Relaxed structures from a DFT study of B on Ga's site at the Ga core of the 90° Shockley partial in GaSb (F-43m)

They can include metastable forms and reference structures, such as a clean host or a free molecule. Learned potentials proposed many of the starting structures, and made any amorphous part.

The defect in the dipole's cell (BGa287Sb288, charge +2), relaxed in r2SCAN:
576
Lattice="21.2393 -21.3152 0.0118 23.7565 21.3152 -0.032 0 0 17.3492" pbc="T T T"
Sb 22.129 -18.201 0.014
Ga 24.608 -17.303 0.014
Sb 16.97 -14.631 0.011
Sb 24.486 -14.646 0.008
Ga 19.479 -13.743 0.014
Ga 26.956 -13.717 0.002
Sb 11.88 -11.089 0.023
Sb 19.439 -11.08 0.01
Sb 26.918 -11.076 -0.002
Ga 21.948 -10.201 0.005
Sb 29.428 -7.578 -0.007
Sb 21.981 -7.539 0.006
Ga 24.489 -6.654 0.001
Ga 31.917 -6.709 0.014
Ga 9.307 -6.618 0.019
Ga 16.98 -6.64 0.001
Sb 31.964 -4.057 0.014
Sb 9.221 -3.952 0.022
Sb 17.104 -3.977 -0.004
Sb 24.609 -3.991 0.001
Ga 4.151 -3.097 0.021
Ga 19.653 -3.104 0
Ga 27.122 -3.102 -0.007
Sb 20.007 -0.455 0.001
Ga 1.228 0.454 0.035
Sb 22.85 3.108 -0.005
Sb 38.35 3.065 0.005
Sb 15.531 3.246 -0.005
Ga 25.376 4.012 -0.007
Ga 40.848 4.023 -0.009
Ga 18.007 4.064 -0.004
Sb 33.097 6.609 0.023
Sb 18.075 6.696 0.003
Sb 25.503 6.671 -0.003
Ga 35.626 7.53 -0.005
Ga 20.559 7.569 -0.005
Ga 28.025 7.552 0.001
Sb 20.58 10.216 0.001
Sb 28.066 10.217 -0.001
Ga 15.582 11.007 0.023
Ga 23.068 11.112 -0.007
Ga 30.583 11.103 0.013
Sb 23.028 13.77 -0.009
Sb 30.558 13.775 -0.003
Ga 18.043 14.558 -0.016
Ga 25.521 14.661 -0.01
Sb 25.41 17.321 -0.017
Ga 20.398 18.178 -0.017
Sb 3.768 -0.442 0.102
Ga 8.662 0.501 0.091
Ga 33.073 3.914 0.068
Sb 15.57 13.653 0.064
Ga 34.464 -3.264 0.187
Ga 14.944 0.694 0.335
Sb 34.984 -0.683 0.697
Ga 12.633 0.731 1.292
Sb 11.756 3.256 1.78
Sb 37.624 -0.661 1.917
Sb 13.233 -3.853 2.014
Ga 9.447 7.506 2.05
Sb 30.641 -11.163 2.116
Ga 13.174 -6.543 2.101
Ga 15.857 -3.039 2.142
Sb 31.102 -0.5 2.118
Sb 23.725 -0.44 2.149
Ga 26.277 0.46 2.09
Ga 42.51 0.474 2.139
Sb 4.662 3.113 2.139
Ga 7.118 4.063 2.076
Ga 14.223 4.153 2.078
Ga 24.123 18.198 2.149
Sb 18.391 -18.188 2.179
Ga 20.885 -17.288 2.182
Sb 20.748 -14.635 2.177
Sb 28.191 -14.62 2.151
Ga 15.654 -13.787 2.181
Ga 23.242 -13.75 2.172
Sb 15.648 -11.097 2.174
Sb 23.196 -11.094 2.17
Ga 33.123 -10.303 2.154
Ga 10.623 -10.156 2.196
Ga 18.171 -10.201 2.181
Ga 25.687 -10.202 2.168
Sb 33.111 -7.676 2.16
Sb 10.636 -7.457 2.184
Sb 18.209 -7.527 2.187
Sb 25.713 -7.549 2.168
Ga 20.736 -6.653 2.176
Ga 28.211 -6.683 2.159
Sb 5.463 -3.954 2.195
Sb 20.864 -3.988 2.184
Sb 28.303 -4.024 2.161
Ga 38 -3.277 2.166
Ga 30.796 -3.159 2.186
Ga 23.39 -3.091 2.166
Ga 7.973 -3 2.221
Sb 16.395 -0.42 2.243
Ga 18.89 0.449 2.198
Ga 5.093 0.464 2.243
Sb 19.144 3.105 2.17
Sb 26.634 3.108 2.15
Ga 36.934 3.866 2.167
Ga 21.641 4.002 2.168
Ga 29.206 3.971 2.158
Sb 29.297 6.647 2.162
Sb 36.883 6.576 2.157
Sb 21.767 6.66 2.167
Sb 14.353 6.757 2.166
Ga 31.841 7.511 2.205
Ga 16.851 7.559 2.171
Ga 24.266 7.564 2.166
Sb 16.852 10.19 2.187
Sb 24.309 10.226 2.166
Sb 31.869 10.207 2.18
Ga 19.331 11.085 2.168
Ga 26.815 11.121 2.165
Sb 19.29 13.734 2.168
Sb 26.793 13.788 2.162
Ga 21.767 14.637 2.16
Ga 29.303 14.692 2.169
Sb 21.651 17.293 2.151
Sb 23.774 20.858 2.16
Ga 35.585 -6.825 2.271
Sb 34.287 3.012 2.291
Sb 35.557 -4.193 2.373
Sb 7.687 -0.331 2.4
Ga 33.547 0.445 2.612
Sb 12.641 -0.318 3.838
Ga 10.676 4.101 4.133
Ga 12.064 -2.93 4.212
Sb 41.226 -0.461 4.246
Ga 29.87 0.448 4.238
Ga 38.65 0.456 4.199
Sb 15.376 3.11 4.241
Sb 10.651 6.727 4.249
Sb 22.157 -18.193 4.339
Ga 24.647 -17.301 4.325
Sb 24.482 -14.652 4.338
Sb 16.967 -14.642 4.344
Ga 19.478 -13.754 4.343
Ga 26.961 -13.766 4.334
Sb 19.442 -11.091 4.343
Sb 26.907 -11.121 4.33
Ga 29.403 -10.292 4.295
Ga 14.392 -10.152 4.333
Ga 21.951 -10.21 4.339
Sb 29.387 -7.65 4.316
Sb 14.41 -7.457 4.307
Sb 21.986 -7.549 4.338
Ga 31.881 -6.859 4.328
Ga 24.488 -6.654 4.333
Sb 31.879 -4.241 4.328
Sb 24.607 -3.996 4.331
Ga 19.618 -3.081 4.348
Ga 27.114 -3.111 4.325
Sb 27.382 -0.454 4.3
Sb 3.765 -0.448 4.349
Ga 1.255 0.466 4.327
Sb 22.864 3.108 4.333
Sb 38.321 3.101 4.32
Sb 8.207 3.227 4.318
Ga 17.878 3.983 4.309
Ga 25.392 4.007 4.323
Ga 40.845 4.012 4.307
Sb 18.032 6.637 4.339
Sb 25.518 6.673 4.328
Ga 20.524 7.53 4.331
Ga 35.628 7.514 4.337
Ga 13.126 7.592 4.332
Ga 28.041 7.566 4.326
Sb 13.116 10.215 4.338
Sb 20.561 10.185 4.332
Sb 28.092 10.241 4.328
Ga 23.049 11.094 4.333
Ga 30.614 11.151 4.338
Sb 23.014 13.754 4.329
Sb 30.624 13.842 4.33
Ga 18.054 14.594 4.346
Ga 25.507 14.646 4.327
Sb 25.39 17.306 4.319
Ga 20.409 18.201 4.314
Sb 11.881 -11.099 4.357
Ga 16.955 -6.6 4.353
Ga 9.39 -6.486 4.358
Sb 39.216 -4.072 4.361
Sb 17.045 -3.926 4.364
Sb 9.41 -3.77 4.356
Ga 4.124 -3.109 4.351
Sb 19.98 -0.432 4.42
Ga 15.129 0.44 4.386
Ga 22.532 0.456 4.355
Sb 30.432 3.065 4.356
Sb 33.091 6.599 4.406
Ga 15.618 11.027 4.365
Sb 15.602 13.655 4.404
Ga 34.288 -3.294 4.54
Ga 33.055 3.902 4.466
Ga 8.778 0.659 4.689
Sb 33.799 -0.698 5.066
Ga 11.058 0.659 5.702
Sb 31.146 -0.675 6.258
Sb 11.809 3.155 6.328
Sb 37.666 -0.503 6.432
Ga 42.495 0.462 6.417
Ga 9.43 7.569 6.439
Sb 18.373 -18.197 6.509
Ga 20.876 -17.302 6.508
Sb 20.738 -14.644 6.515
Sb 28.185 -14.609 6.52
Ga 23.235 -13.767 6.511
Ga 15.702 -13.734 6.513
Sb 15.671 -11.06 6.5
Sb 23.189 -11.108 6.508
Sb 30.632 -11.11 6.483
Ga 33.119 -10.257 6.518
Ga 10.623 -10.157 6.524
Ga 18.192 -10.188 6.51
Ga 25.679 -10.219 6.497
Sb 25.696 -7.569 6.502
Sb 33.109 -7.63 6.527
Sb 10.634 -7.458 6.523
Sb 18.226 -7.523 6.505
Ga 20.75 -6.652 6.506
Ga 28.195 -6.728 6.489
Ga 13.164 -6.53 6.488
Sb 28.255 -4.08 6.497
Sb 5.431 -3.992 6.512
Sb 20.876 -3.991 6.503
Sb 13.208 -3.831 6.469
Ga 30.742 -3.277 6.477
Ga 37.962 -3.169 6.508
Ga 23.403 -3.097 6.502
Ga 7.931 -3.042 6.51
Sb 23.746 -0.447 6.514
Ga 26.257 0.475 6.492
Sb 4.601 3.122 6.507
Sb 19.093 3.099 6.49
Sb 26.612 3.121 6.505
Ga 14.295 4.002 6.456
Ga 21.612 3.987 6.488
Ga 29.165 4.008 6.496
Ga 37.043 3.994 6.528
Ga 7.052 4.073 6.515
Sb 14.329 6.652 6.482
Sb 21.756 6.65 6.5
Sb 29.282 6.673 6.505
Sb 36.95 6.664 6.504
Ga 16.816 7.524 6.508
Ga 24.261 7.547 6.495
Ga 31.818 7.551 6.542
Sb 16.844 10.166 6.531
Sb 24.303 10.211 6.498
Sb 31.861 10.234 6.516
Ga 19.329 11.058 6.502
Ga 26.81 11.1 6.497
Sb 19.301 13.706 6.499
Sb 26.779 13.766 6.494
Ga 21.767 14.645 6.496
Ga 29.286 14.66 6.493
Sb 21.658 17.307 6.487
Ga 24.133 18.212 6.487
Sb 23.804 20.876 6.463
Ga 35.596 -6.805 6.578
Sb 35.567 -4.174 6.648
Ga 15.804 -2.996 6.551
Sb 7.333 -0.428 6.623
Ga 4.856 0.461 6.56
Ga 18.658 0.456 6.577
Sb 34.522 3.065 6.635
Sb 16.053 -0.335 6.733
Ga 35.238 0.49 6.944
Sb 11.067 -0.393 8.219
Ga 30.136 0.449 8.541
Sb 14.435 -7.488 8.642
Ga 11.722 -2.988 8.556
Sb 27.551 -0.464 8.592
Sb 41.39 -0.461 8.625
Ga 38.905 0.439 8.551
Sb 30.472 3.093 8.634
Ga 10.693 4.084 8.554
Sb 10.648 6.711 8.607
Ga 13.135 7.553 8.647
Sb 22.123 -18.2 8.688
Ga 24.602 -17.303 8.686
Sb 16.973 -14.631 8.686
Sb 24.485 -14.646 8.682
Ga 19.483 -13.745 8.688
Ga 26.952 -13.713 8.673
Sb 11.88 -11.083 8.697
Sb 19.443 -11.08 8.684
Sb 26.917 -11.072 8.672
Ga 14.399 -10.172 8.67
Ga 21.954 -10.204 8.679
Ga 29.412 -10.213 8.652
Sb 29.427 -7.569 8.667
Sb 21.984 -7.541 8.68
Ga 24.492 -6.655 8.675
Ga 31.919 -6.706 8.688
Ga 9.308 -6.608 8.694
Ga 16.977 -6.632 8.676
Sb 31.965 -4.055 8.689
Sb 39.208 -4.099 8.653
Sb 17.096 -3.969 8.671
Sb 24.611 -3.993 8.675
Sb 9.219 -3.939 8.697
Ga 4.154 -3.097 8.695
Ga 19.647 -3.099 8.675
Ga 27.126 -3.111 8.667
Sb 19.996 -0.449 8.674
Ga 1.231 0.456 8.71
Ga 22.512 0.461 8.656
Sb 8.268 3.114 8.656
Sb 22.831 3.11 8.67
Sb 38.358 3.067 8.68
Sb 15.503 3.234 8.674
Ga 33.074 3.914 8.743
Ga 25.363 4.011 8.668
Ga 40.859 4.024 8.665
Ga 17.981 4.055 8.672
Sb 33.098 6.61 8.698
Sb 18.066 6.689 8.678
Sb 25.5 6.671 8.671
Ga 35.627 7.534 8.67
Ga 20.551 7.565 8.67
Ga 28.023 7.552 8.676
Sb 13.125 10.181 8.656
Sb 20.578 10.214 8.676
Sb 28.066 10.218 8.674
Ga 15.611 11.044 8.698
Ga 23.066 11.111 8.667
Ga 30.583 11.106 8.688
Sb 15.584 13.682 8.739
Sb 23.027 13.77 8.665
Sb 30.56 13.779 8.672
Ga 18.057 14.574 8.659
Ga 25.521 14.662 8.664
Sb 25.411 17.323 8.658
Ga 20.405 18.186 8.658
Sb 3.773 -0.439 8.778
Ga 8.595 0.438 8.764
Ga 34.465 -3.261 8.861
Ga 14.933 0.674 9.017
Sb 34.986 -0.68 9.371
Ga 12.648 0.679 10.045
Sb 37.626 -0.657 10.591
Sb 13.219 -3.825 10.696
Sb 11.86 3.165 10.736
Sb 28.185 -14.612 10.824
Sb 15.648 -11.095 10.844
Sb 23.2 -11.096 10.847
Sb 30.628 -11.103 10.819
Ga 33.129 -10.29 10.833
Ga 25.69 -10.202 10.846
Sb 33.113 -7.664 10.838
Sb 25.714 -7.55 10.844
Ga 20.737 -6.653 10.849
Ga 28.214 -6.691 10.843
Ga 13.169 -6.523 10.779
Sb 28.305 -4.03 10.84
Ga 38.003 -3.273 10.842
Ga 23.39 -3.092 10.839
Ga 15.851 -3.033 10.822
Sb 31.103 -0.501 10.793
Sb 23.724 -0.44 10.82
Ga 26.277 0.458 10.761
Ga 42.515 0.477 10.816
Sb 4.6 3.108 10.847
Sb 26.631 3.107 10.82
Ga 36.938 3.866 10.84
Ga 21.621 4.002 10.847
Ga 29.204 3.971 10.83
Ga 7.036 4.068 10.787
Ga 14.278 4.147 10.812
Sb 29.297 6.647 10.836
Sb 36.884 6.577 10.83
Sb 21.763 6.659 10.841
Sb 14.351 6.757 10.844
Ga 9.42 7.586 10.769
Ga 16.848 7.559 10.847
Ga 24.263 7.563 10.839
Sb 24.307 10.225 10.841
Ga 19.334 11.087 10.844
Ga 26.813 11.12 10.84
Sb 19.293 13.736 10.843
Sb 26.791 13.786 10.837
Ga 21.769 14.639 10.836
Ga 29.301 14.689 10.844
Sb 21.654 17.295 10.826
Ga 24.126 18.2 10.826
Sb 23.779 20.861 10.837
Sb 18.399 -18.185 10.858
Ga 20.895 -17.288 10.867
Sb 20.75 -14.635 10.854
Ga 15.655 -13.786 10.853
Ga 23.244 -13.754 10.85
Ga 18.172 -10.2 10.854
Ga 10.623 -10.15 10.871
Sb 18.209 -7.525 10.859
Sb 10.635 -7.449 10.86
Ga 35.589 -6.817 10.948
Sb 5.459 -3.958 10.874
Sb 20.863 -3.987 10.855
Ga 30.797 -3.161 10.862
Ga 7.969 -3.012 10.911
Sb 16.397 -0.416 10.926
Ga 5.087 0.465 10.929
Ga 18.89 0.453 10.878
Sb 19.117 3.111 10.858
Ga 31.841 7.512 10.879
Sb 16.856 10.193 10.862
Sb 31.87 10.21 10.854
Sb 35.559 -4.185 11.049
Sb 34.29 3.012 10.965
Sb 7.676 -0.348 11.103
Ga 33.548 0.445 11.287
Sb 12.643 -0.321 12.594
Ga 12.06 -2.932 12.92
Sb 41.226 -0.461 12.92
Ga 29.87 0.448 12.912
Ga 38.65 0.456 12.874
Sb 10.655 6.736 12.926
Sb 22.155 -18.193 13.037
Ga 24.644 -17.301 13.049
Sb 24.481 -14.652 13.022
Sb 16.967 -14.642 13.018
Ga 19.478 -13.754 13.019
Ga 26.957 -13.763 13.01
Sb 11.881 -11.099 13.03
Sb 19.443 -11.091 13.016
Sb 26.906 -11.12 13.011
Ga 29.403 -10.292 13.016
Ga 14.392 -10.152 13.004
Ga 21.951 -10.21 13.013
Sb 29.387 -7.65 13.013
Sb 14.411 -7.457 12.977
Sb 21.986 -7.549 13.011
Ga 31.881 -6.859 13.009
Ga 24.488 -6.655 13.009
Ga 16.956 -6.601 13.026
Ga 9.389 -6.486 13.039
Sb 31.879 -4.241 13.006
Sb 39.216 -4.071 13.036
Sb 24.607 -3.997 13.004
Sb 17.046 -3.927 13.038
Sb 9.408 -3.771 13.047
Ga 4.123 -3.107 13.031
Ga 19.619 -3.081 13.021
Ga 27.114 -3.111 13
Sb 27.382 -0.455 12.972
Sb 3.765 -0.446 13.036
Ga 1.254 0.466 13.01
Ga 22.536 0.456 13.029
Sb 15.376 3.111 12.988
Sb 22.865 3.108 13.003
Sb 30.432 3.065 13.028
Sb 38.321 3.101 12.995
Sb 8.197 3.242 12.994
Ga 17.877 3.985 13.025
Ga 25.393 4.007 12.993
Ga 40.845 4.012 12.983
Ga 10.67 4.112 12.976
Sb 18.034 6.639 13.016
Sb 25.518 6.674 13
Ga 20.526 7.531 13.007
Ga 35.628 7.514 13.01
Ga 13.13 7.597 13.012
Ga 28.041 7.567 13
Sb 13.118 10.219 13.015
Sb 20.562 10.186 13.009
Sb 28.092 10.242 13.002
Ga 15.62 11.03 13.039
Ga 23.05 11.095 13.009
Ga 30.614 11.152 13.013
Sb 23.015 13.755 13.005
Sb 30.624 13.843 13.006
Ga 18.055 14.595 13.021
Ga 25.508 14.647 13.003
Sb 25.39 17.307 12.996
Ga 20.409 18.202 12.989
Sb 19.985 -0.433 13.095
Ga 15.144 0.439 13.078
Ga 33.056 3.902 13.138
Sb 33.091 6.599 13.08
Sb 15.602 13.657 13.08
Ga 34.288 -3.294 13.217
Ga 8.781 0.683 13.376
Sb 33.798 -0.698 13.742
Ga 11.048 0.729 14.434
Sb 31.145 -0.673 14.933
Sb 37.663 -0.506 15.106
Ga 42.49 0.46 15.095
Sb 23.798 20.874 15.141
Sb 18.364 -18.199 15.189
Ga 20.865 -17.302 15.194
Sb 20.736 -14.644 15.193
Sb 28.185 -14.607 15.193
Ga 23.233 -13.763 15.191
Ga 15.701 -13.736 15.186
Sb 30.646 -11.167 15.186
Sb 15.67 -11.063 15.171
Sb 23.185 -11.105 15.186
Ga 33.116 -10.268 15.199
Ga 10.623 -10.162 15.199
Ga 18.191 -10.19 15.183
Ga 25.676 -10.219 15.177
Sb 25.695 -7.569 15.179
Sb 33.106 -7.64 15.206
Sb 10.636 -7.465 15.199
Sb 18.227 -7.526 15.178
Ga 20.75 -6.653 15.179
Ga 28.192 -6.721 15.174
Ga 13.17 -6.549 15.166
Sb 28.252 -4.075 15.176
Sb 5.438 -3.983 15.19
Sb 20.878 -3.993 15.175
Sb 13.22 -3.857 15.151
Ga 30.74 -3.276 15.153
Ga 37.959 -3.173 15.184
Ga 23.404 -3.097 15.176
Ga 7.934 -3.017 15.2
Ga 15.811 -3.001 15.23
Sb 23.749 -0.448 15.187
Ga 4.865 0.462 15.244
Ga 26.258 0.478 15.164
Sb 4.652 3.126 15.215
Sb 19.122 3.095 15.177
Sb 26.615 3.122 15.175
Ga 14.235 4.015 15.184
Ga 21.633 3.989 15.166
Ga 29.167 4.008 15.168
Ga 37.039 3.994 15.201
Ga 7.116 4.081 15.228
Sb 14.337 6.658 15.16
Sb 21.762 6.652 15.175
Sb 29.282 6.673 15.179
Sb 36.948 6.663 15.177
Ga 9.454 7.494 15.154
Ga 16.823 7.528 15.183
Ga 24.265 7.55 15.169
Ga 31.818 7.55 15.216
Sb 16.842 10.167 15.206
Sb 24.307 10.213 15.173
Sb 31.861 10.232 15.19
Ga 19.327 11.058 15.178
Ga 26.813 11.104 15.172
Sb 19.3 13.705 15.174
Sb 26.783 13.77 15.169
Ga 21.766 14.644 15.171
Ga 29.29 14.667 15.168
Sb 21.656 17.305 15.163
Ga 24.13 18.21 15.164
Ga 35.593 -6.812 15.255
Sb 35.564 -4.18 15.324
Sb 7.351 -0.393 15.327
Ga 18.672 0.452 15.256
Sb 34.519 3.064 15.309
Sb 11.697 3.255 15.28
Sb 16.07 -0.34 15.417
Ga 35.236 0.49 15.619
Sb 11.082 -0.441 16.878
Ga 11.73 -3.028 17.232
Ga 38.9 0.437 17.226
Ga 30.135 0.451 17.216
B 10.676 4.094 17.233
Ga 14.402 -10.185 17.345
Ga 29.417 -10.226 17.328
Sb 14.442 -7.505 17.317
Sb 39.201 -4.111 17.328
Sb 27.55 -0.458 17.267
Sb 41.382 -0.468 17.3
Ga 22.52 0.46 17.331
Sb 30.471 3.094 17.309
Sb 8.537 3.22 17.319
Sb 10.652 6.424 17.273
Ga 13.088 7.476 17.322
Sb 13.092 10.121 17.331
